Simulation summary

crystal, space group, system, theory, remark, net reaction energy per atom removed [eV]
(010) YF₃ surface, -, "reaction Y* + 3 F* + 3 Al(CH3)3(g) → Y vacancy + Y(CH3)3(g) + 3 AlF(CH3)2(g) at a top Y atom (originally bonded to 8 F), 1.66 nm² slab cell", r²SCAN+rVV10, this method missed its lab check on which materials etch, 8.35
ScF3(100) at its fivefold site, -, "reaction Sc* + 3 F* + SiBr4(g) → Sc vacancy + ScF2Br(g) + SiFBr3(g) at a top Sc atom (originally bonded to 5 F), 1.62 nm² cell", rev-vdW-DF2//r²SCAN+rVV10, r2SCAN+rVV10 missed its lab check on which materials etch; the vacancy's form may be peculiar to r2SCAN+rVV10, 4.70
bulk solid CoCl₂, R-3m, etch reaction CoCl2(s) + 2 HCOOH(g) → Co(HCOO)2(g) + 2 HCl(g), ωB97M-V//r²SCAN+rVV10, only r2SCAN+rVV10 has a lab check's verdict, 2.67
bulk HfF4, C2/c, etch reaction HfF4(s) + 2 CF3COOH(g) → HfF2(CF3COO)2(g) + 2 HF(g), HSE06-D3(BJ)//r²SCAN+rVV10, only r2SCAN+rVV10 has a lab check's verdict, 2.79
"chlorinated m-HfO₂(-111), Cl areal density 9.2 × 10¹⁴ cm⁻²", -, "reaction Hf* + 4 Cl* + 3 HI(g) → Hf vacancy + HfClI3(g) + 3 HCl(g) at a top Hf atom (originally bonded to 4 O and 3 Cl), 1.31 nm² slab cell", HSE06-D3(BJ)//r²SCAN+rVV10, r2SCAN+rVV10 missed its lab check on which materials etch; includes the strain of a crowded layer; may include a rearrangement of the surface, 2.13
α-AlF₃(01-12) at the pentacoordinated surface site, -, "reaction Al* + 3 F* + 2 SiH4(g) → Al vacancy + AlH2F(g) + 2 SiH3F(g) at a top Al atom (originally bonded to 5 F), 1.92 nm² slab cell", rev-vdW-DF2//r²SCAN+rVV10, r2SCAN+rVV10 missed its lab check on which materials etch, 5.84
α-Al₂O₃(0001) slab with a fluorinated surface holding 15.3 F per nm², -, "reaction Al* + 3 F* + 2 H(Me2amd)(g) → Al vacancy + AlF(Me2amd)2(g) + 2 HF(g) (Me2amd = N,N'-dimethylacetamidinate) at a top Al atom (originally bonded to 3 O and 3 F), 1.37 nm² slab cell", r²SCAN+rVV10, this method missed its lab check on which materials etch, 5.06
Mo(110) carrying one adatom, -, "reaction Mo* + 3 Hhfac(g) → Mo(hfac)3(g) + 1.5 H2(g) at the added Mo atom (originally bonded to 4 Mo), 1.75 nm² slab cell", r²SCAN+rVV10, not checked against measurements, -2.31
bulk solid MnCl₂, R-3m, etch reaction MnCl2(s) + 2 Hhfac(g) → Mn(hfac)2(g) + 2 HCl(g), RPBE//r²SCAN+rVV10, only r2SCAN+rVV10 has a lab check's verdict, 0.82
LaF3(0001), -, "reaction La* + 3 F* + 2 PMe3(g) → La vacancy + LaF3(PMe3)2(g) at a top La atom (originally bonded to 9 F), 1.33 nm² cell", rev-vdW-DF2//r²SCAN+rVV10, not checked against measurements, 3.87
bulk In2O3, Ia-3, etch reaction 1/2 In2O3(s) + 3 HCl(g) + NMe3(g) → InCl3(NMe3)(g) + 1.5 H2O(g), HSE06-D3(BJ)//r²SCAN+rVV10, only r2SCAN+rVV10 has a lab check's verdict; the last uptake includes an O atom's return to its site, -1.85
Ru(0001) with an adatom, -, "reaction Ru* + 4 CO(g) → Ru(CO)4(g) at the added Ru atom (originally bonded to 3 Ru), 1.57 nm² cell", RPBE//r²SCAN+rVV10, not checked against measurements; its electronic state is in doubt, -3.62
β-ZrF₄(100) with one additional formula unit of ZrF₄, -, "reaction Zr* + 4 F* + PMe3(g) → ZrF4(PMe3)(g) at the added Zr atom (originally bonded to 6 F), 1.54 nm² slab cell", rev-vdW-DF2//r²SCAN+rVV10, not checked against measurements, 0.55
bulk solid SnF₄, I4/mmm, etch reaction SnF4(s) + HI(g) → SnF3I(g) + HF(g), RPBE//r²SCAN+rVV10, only r2SCAN+rVV10 has a lab check's verdict, -0.44
bare wurtzite ZnO(10-10), -, "reaction Zn* + 2 HCl(g) + 2 CO(g) → Zn vacancy holding 2 H + ZnCl2(CO)2(g) at a top Zn atom (originally bonded to 3 O), 1.34 nm² cell", RPBE//r²SCAN+rVV10, not checked against measurements, -1.62
Rh(111) carrying one adatom, -, "reaction Rh* + 2 HCl(g) + CO(g) → RhCl2(CO)(g) + H2(g) at the added Rh atom (originally bonded to 3 Rh), 1.55 nm² slab cell", RPBE//r²SCAN+rVV10, not checked against measurements; its electronic state is in doubt; r2SCAN+rVV10's magnetism here may be an artefact, -0.83
(111) CaF₂ surface, -, "reaction Ca* + 2 F* + CH3COOH(g) → Ca vacancy + CaF(CH3COO)(g) + HF(g) at a top Ca atom (originally bonded to 7 F), 1.52 nm² slab cell", RPBE//r²SCAN+rVV10, r2SCAN+rVV10 missed its lab check on which materials etch, 4.47
(10-10) LaCl₃ surface, -, "reaction La* + 3 Cl* + 3 Hhfac(g) → La vacancy + La(hfac)3(g) + 3 HCl(g) at a top La atom (originally bonded to 8 Cl), 1.96 nm² slab cell", ωB97M-V//r²SCAN+rVV10, r2SCAN+rVV10 missed its lab check on which materials etch, 3.85
bulk solid HfF₄, C2/c, "etch reaction HfF4(s) + 3 H(Me2amd)(g) → HfF(Me2amd)3(g) + 3 HF(g) (Me2amd = N,N'-dimethylacetamidinate)", HSE06-D3(BJ)//r²SCAN+rVV10, only r2SCAN+rVV10 has a lab check's verdict, 3.51
amorphous-phase AlOF, -, "reaction Al* + 3 F* + 2 CH4(g) → Al vacancy + AlF(CH3)2(g) + 2 HF(g) at a top Al atom (originally bonded to 4 F and 2 O), restructured surface, 1.39 nm² supercell", ωB97M-V//r²SCAN+rVV10, r2SCAN+rVV10 missed its lab check on which materials etch; one site of one small amorphous model, 9.07
bulk solid MgCl₂, R-3m, etch reaction MgCl2(s) + pyridine(g) → MgCl2(py)(g) (py = pyridine), rev-vdW-DF2//r²SCAN+rVV10, only r2SCAN+rVV10 has a lab check's verdict, 1.01
bulk solid GaF₃, R-3c, etch reaction GaF3(s) + 3 HCl(g) → GaCl3(g) + 3 HF(g), RPBE//r²SCAN+rVV10, only r2SCAN+rVV10 has a lab check's verdict, 0.06
(100) surface of δ-ZnCl₂, -, "reaction Zn* + 2 Cl* + 2 CH3OH(g) → Zn vacancy + Zn(OCH3)2(g) + 2 HCl(g) at a top Zn atom (originally bonded to 4 Cl), 1.82 nm² slab cell", HSE06-D3(BJ)//r²SCAN+rVV10, r2SCAN+rVV10 missed its lab check on which materials etch, 4.84
F-terminated β-Ga₂O₃(010) (11.6 F/nm²), -, "reaction Ga* + 3 F* + 2 iPrOH(g) → Ga vacancy + GaF(OiPr)2(g) + 2 HF(g) at a top Ga atom (originally bonded to 3 F and 2 O), 1.37 nm² slab cell", HSE06-D3(BJ)//r²SCAN+rVV10, "r2SCAN+rVV10 missed its lab check on which materials etch; the surface is metastable, as it has a lower form", 4.71
(111) CdF₂ surface, -, "reaction Cd* + 2 F* + Al(CH3)3(g) → Cd vacancy + CdF(CH3)(g) + AlF(CH3)2(g) at a top Cd atom (originally bonded to 7 F), 1.50 nm² slab cell", HSE06-D3(BJ)//r²SCAN+rVV10, r2SCAN+rVV10 missed its lab check on which materials etch, 2.53
Ni(111) carrying one adatom, -, "reaction Ni* + 2 Hhfac(g) → Ni(hfac)2(g) + H2(g) at the added Ni atom (originally bonded to 3 Ni), 1.30 nm² slab cell", RPBE//r²SCAN+rVV10, not checked against measurements; a structure isn't fully relaxed; another spin state is close in energy, -0.54
bare bixbyite Sc2O3(111), -, "reaction Sc* + 3 Hacac(g) → Sc vacancy holding 3 H + Sc(acac)3(g) at a top Sc atom (originally bonded to 5 O), 1.67 nm² cell", HSE06-D3(BJ)//r²SCAN+rVV10, r2SCAN+rVV10 missed its lab check on which materials etch; the last uptake includes an O atom's return to its site, -1.27
(110) MgF₂ surface, -, "reaction Mg* + 2 F* + HBr(g) → Mg vacancy + MgFBr(g) + HF(g) at a top Mg atom (originally bonded to 5 F), 1.58 nm² slab cell", r²SCAN+rVV10, this method missed its lab check on which materials etch, 5.90
fluorine-terminated m-ZrO₂(-111) with a F surface density of 18.0 nm⁻², -, "reaction Zr* + 4 F* + Zn(C2H5)2(g) → Zr vacancy + ZrF3(C2H5)(g) + ZnF(C2H5)(g) at a top Zr atom (originally bonded to already come out onto the surface, 6.4 Å from its site, and has 6 F), restructured surface, 1.33 nm² supercell", HSE06-D3(BJ)//r²SCAN+rVV10, "r2SCAN+rVV10 missed its lab check on which materials etch; the surface has many rebuilt forms, and lower ones may exist; the surface is metastable, as it has a lower form", 3.57
clean (111) surface of CuO, -, "reaction Cu* + 2 Hhfac(g) → Cu vacancy holding 2 H + Cu(hfac)2(g) at a top Cu atom (originally bonded to 3 O), 1.39 nm² slab cell", RPBE//r²SCAN+rVV10, r2SCAN+rVV10 missed its lab check on which materials etch; another spin state is close in energy; its electronic state is in doubt; r2SCAN+rVV10 distorts this crystal's cell, -0.68
CuCl2(001), -, "reaction Cu* + 2 Cl* + 2 Hdmae(g) → Cu vacancy + Cu(dmae)2(g) + 2 HCl(g) (dmae = 2-dimethylaminoethoxide) at a top Cu atom (originally bonded to 4 Cl), 1.67 nm² cell", rev-vdW-DF2//r²SCAN+rVV10, r2SCAN+rVV10 missed its lab check on which materials etch; a lower magnetic state may exist; its electronic state is in doubt, 2.94
bare bixbyite Y2O3(111), -, "reaction Y* + 3 Hacac(g) → Y vacancy holding 3 H + Y(acac)3(g) at a top Y atom (originally bonded to 5 O), 1.94 nm² cell", ωB97M-V//r²SCAN+rVV10, r2SCAN+rVV10 missed its lab check on which materials etch, -1.77